First-principles data

double perovskite Ba2InNbO6 by DD-RSH-CAM with spin-orbit coupling -> calculated band gap 6.27 eV